First-principles data

At the rVV10 level, a substitutional As impurity at the Ti site in 1T-titanium disulfide (site fraction 1/9) shows a substitution energy E_sub of 4.24 eV.
According to PET-MAD-S 1.6 (machine-learned potential), Sb substituting for As (site 3 of 3) in Ba2Au3CuAs4 (C222) (1 in 12) has a substitution energy E_sub of -0.16 eV.
According to r2SCAN meta-GGA, the (001) surface of CuSn2 (Pnma) (17.6 Å film) has a theoretical bandgap energy of 0.00 eV.
According to DFT (PBEsol), a (100)-oriented cubic Rb2MnHgCl6 surface (Fm-3m) (7.2 Å thick) (remark: not the ground state) has a theoretical bandgap energy of 1.09 eV.
At the r2SCAN meta-GGA level, MgCdZn4P4 (C2/m) shows a heat of formation of -0.33 eV/atom.
According to rev-vdW-DF2, PbGe3Se6 (Pm) has a heat of formation of -0.20 eV/atom.
According to r2SCAN+D3(BJ)-ATM, Ag substituting for Cu in CuAsO4 (I-4) (1 in 4) has a theoretical maximum bandgap in the neighbourhood of the Fermi energy of 2.495 eV and a theoretical highest occupied to lowest unoccupied eigenvalue gap of 0.974 eV.
According to DFT (PBEsol), a (100)-oriented tetragonal RaCrS2 surface (P4/nmm) (9.2 Å thick) has a work function φ of 3.13 eV.